| formula | space group | case | method | remark | result |
|---|---|---|---|---|---|
| magnesium boronitride | P4/mmm | neutral Mg vacancy (4-fold site), 56-atom host supercell | PBEsol | doubtful: the moment doesn't fit the electron count, so bands are partly filled on this k-mesh | net spin magnetization integrated over the cell 1.778 μB; largest single-site spin moment (m$_{max}$) 0.251 μB |
| YbRh2 | Fd-3m | Ir substituting for Rh, 1 in 16 | SCAN+rVV10 | doubtful; 4f moments left out | net spin magnetization integrated over the cell 2.283 μB |
| ordered Mg$_{0.25}$Cd$_{0.125}$Zn$_{0.625}$O | P3m1 | neutral Zn vacancy (site 2 of 5), 64-atom host supercell | PBEsol | doubtful: the moment doesn't fit the electron count, so bands are partly filled on this k-mesh | net spin magnetization integrated over the cell 1.459 μB; largest single-site spin moment (m$_{max}$) 0.349 μB |
| Cs2MgI4 | I4/mmm | neutral Mg vacancy, 35-atom cell | r2SCAN | doubtful: the moment doesn't fit the electron count, so bands are partly filled on this k-mesh | net spin magnetization integrated over the cell 1.5 μB; largest single-site spin moment (m$_{max}$) 0.284 μB |
| magnesium ditantalate | P4$_{2}$/mnm | Au-on-Mg substitution, 1 in every 4 substituted | AK13 | - | net spin magnetization integrated over the cell 0.999 μB; largest single-site spin moment (m$_{max}$) 0.542 μB |
| PtRb$_{2}$Te$_{2}$ | C2/m | Bi-on-Pt substitution, 1 in every 7 substituted | MS0 | - | net spin magnetization integrated over the cell 1 μB; largest single-site spin moment (m$_{max}$) 0.239 μB |
| lithium fluoride | Fm-3m | neutral Li vacancy, 32-atom host supercell | r2SCAN | - | net spin magnetization integrated over the cell 1 μB; largest single-site spin moment (m$_{max}$) 0.094 μB |
| CrO$_{8}$SbSc$_{2}$ | Cmmm | Ca-on-Sc substitution, 1 in every 8 substituted | PBEsol | doubtful: the moment doesn't fit the electron count, so bands are partly filled on this k-mesh | net spin magnetization integrated over the cell 3.184 μB; largest single-site spin moment (m$_{max}$) 0.884 μB |